We ran GGA-PBEsol on MoW5Ir4Ni2 [Cm] (+2.4% biaxial strain in the (001) plane) (remark: doubtful) and found that its energy relative to the unstrained cell is 21.16 meV/atom.

When Hf2S4Se6Sn3 [P3m1, No. 156] (under biaxial strain of +1.5% in the (0001) plane, other dimensions fixed) is calculated with PET-OMat-S+D3(BJ) (machine-learned potential), the energy relative to the unstrained cell is 4.761 meV/atom and the mean in-plane stress, positive in tension is 2.040 GPa.

We ran PET-OMAD-S (machine-learned potential) on α-lithium nitride (-2% isotropic strain within the (0001) plane) and found that its energy relative to the unstrained cell is 4.499 meV/atom and its mean in-plane stress, positive in tension is -3.505 GPa.

When Ni7PdSi8 [Cm, No. 8] (-1% isotropic strain within the (010) plane) is calculated with GFN1-xTB (tight binding) (remark: doubtful: it relaxed to a cell whose proportions differ from the given one's by over 8%), the energy relative to the unstrained cell is 0.721 meV/atom and the mean in-plane stress, positive in tension is -0.775 GPa.